Computed values

HSE06 gives the C–Ga complex (C<sub>N</sub>–Ga<sub>Al</sub>) in wurtzite aluminum nitride (charge 0, spin 1/2, about C1 symmetry) a combined contribution of all aluminum atoms to the net spin magnetisation of 0.14 electrons, a combined contribution of all carbon atoms to the net spin magnetisation of 0.62 electrons, a combined contribution of all gallium atoms to the net spin magnetisation of 0.00 electrons and a combined contribution of all nitrogen atoms to the net spin magnetisation of 0.25 electrons.
HSE06 predicts that Ca on Al's site next to F on O's site in α-Al2O3 [R-3c] (charge +1, spin 1/2, about C1 symmetry) has a combined contribution of all aluminum atoms to the net spin magnetisation of -0.01 electrons, a combined contribution of all calcium atoms to the net spin magnetisation of 0.01 electrons, a combined contribution of all fluorine atoms to the net spin magnetisation of 0.00 electrons and a combined contribution of all oxygen atoms to the net spin magnetisation of 1.00 electrons.